- GeSe2 (amorphous), reaction Ge-Se + H2 → Ge-H + H-Se of one molecule with one Ge-Se bond, site selected as typical, Ge–Se distance 2.36 Å, first shell of 4 Se for the attacked Ge and 2 Ge for the leaving Se, Ge–Se–Ge = 102°: PBE0-D3(BJ) on r2SCAN+rVV10 geometries (remark: a learned potential made the glass) theoretical E_g(Γ) before the molecule arrives 2.59 eV, theoretical reactant-state energy gap of the cell at the Gamma point (molecule alongside) 2.56 eV, theoretical E_g (Γ point, TS) 2.39 eV, theoretical product-state energy gap of the cell at the Gamma point 2.57 eV
- La2Hf2O7 (amorphous), reaction La-O + HF → La-F + H-O of one molecule with one La-O bond, local geometry of one site picked for a low-energy final state: 2.28 Å bond from the attacked La (7 O ligands) to the leaving O (bound to 3 La, angles to the bond 91° and 147°): r2SCAN+rVV10 (remark: a learned potential made the glass) theoretical E_g(Γ) before the molecule arrives 4.23 eV